Simulation summary

formula & system & method & remark & result \\
\hline
amorphous 1:1:4 indium-gallium-zinc oxide & O atom (bonded to 4 Zn; 3.12 Å from the defect) at interstitial H (charge -1; as H on metal; nearest metals Zn at 1.7 Å, Zn at 1.8 Å, Zn at 2.4 Å, Zn at 2.6 Å and Zn at 2.6 Å) & LAK on r²SCAN geometries & such values missed their lab check; a learned potential made the glass; usually not the lowest form at this charge & ¹⁷O NMR quadrupolar coupling parameter C_Q -1.88 MHz \\
amorphous 2:1:1 indium-gallium-zinc oxide & O atom (bonded to 3 In and 1 Ga at 1.92 to 2.32 Å), quenched, defect-free, sample ID 2 & LAK on r²SCAN geometries & such values missed their lab check; a learned potential made the glass & ¹⁷O NMR quadrupolar coupling parameter C_Q -2.17 MHz \\
amorphous 2:1:2 indium-gallium-zinc oxide & O atom (bonded to 1 In and 3 Zn; 3.69 Å from the defect) at interstitial H (charge -1; as a hydroxyl; nearest metals Zn at 2.4 Å, In at 2.5 Å, Zn at 2.7 Å, Zn at 2.7 Å and In at 2.9 Å) & DFT (r2SCAN) & such values missed their lab check; a learned potential made the glass; metals trap two of the electrons, and in HSE06 such forms are almost never as stable as charge +1; includes a lasting rearrangement of the glass & ¹⁷O NMR quadrupolar coupling parameter C_Q -2.35 MHz; quadrupolar asymmetry 0.46 \\
a-InGaZnO₄ (low density, 5.24 g/cc) & O atom (bonded to 3 In and 1 Zn; 2.81 Å from the defect) at an O vacancy holding one H (charge +1; as H on metal; the missing O was bonded to 2 In and 1 Zn; nearest metals In at 2.0 Å, In at 2.1 Å, Zn at 2.2 Å, Zn at 3.1 Å and Ga at 3.2 Å) & LAK on r²SCAN geometries & such values missed their lab check; a learned potential made the glass & ¹⁷O NMR quadrupolar coupling parameter C_Q 2.10 MHz \\
amorphous In-Ga-Zn oxide (In:Ga:Zn = 4:2:3) & O atom (bonded to 1 In and 3 Zn; 2.96 Å from the defect) at an O vacancy holding one H (charge +1; as H on metal; the missing O was bonded to 1 In, 1 Ga and 2 Zn; nearest metals Ga at 1.7 Å, Zn at 2.1 Å, In at 2.5 Å, Zn at 2.8 Å and Zn at 3.5 Å) & HSE06 on r²SCAN geometries & such values missed their lab check; a learned potential made the glass & ¹⁷O NMR quadrupolar coupling parameter C_Q 1.93 MHz \\
amorphous In-Ga-O with In:Ga = 1:1 & O atom (bonded to 1 In and 2 Ga; 3.99 Å from the defect) at an O vacancy (charge 0; the missing O was bonded to 3 In; nearest metals In at 1.8 Å, In at 2.0 Å, In at 2.0 Å, Ga at 3.2 Å and In at 3.6 Å) & LAK on r²SCAN geometries & such values missed their lab check; a learned potential made the glass & ¹⁷O NMR quadrupolar coupling parameter C_Q 5.85 MHz \\
amorphous 1:2:1 indium-gallium-zinc oxide & O atom (bonded to 2 In and 2 Zn; 3.56 Å from the defect) at an O vacancy holding one H (charge -1; as H on metal; the missing O was bonded to 3 Ga; nearest metals In at 1.6 Å, Zn at 1.7 Å, In at 2.6 Å, Ga at 2.7 Å and Zn at 3.9 Å) & DFT (r2SCAN) & such values missed their lab check; a learned potential made the glass; metals trap two of the electrons, and in HSE06 such forms are almost never as stable as charge +1 & ¹⁷O NMR quadrupolar coupling parameter C_Q 3.59 MHz; quadrupolar asymmetry 0.09 \\
In₂O₃ with an amorphous structure & O atom (bonded to 3 In; 3.75 Å from the defect) at interstitial H (charge -1; as H on metal; nearest metals In at 1.8 Å, In at 2.3 Å, In at 2.5 Å, In at 2.5 Å and In at 3.2 Å) & LAK on r²SCAN geometries & such values missed their lab check; a learned potential made the glass; usually not the lowest form at this charge & ¹⁷O NMR quadrupolar coupling parameter C_Q 4.05 MHz \\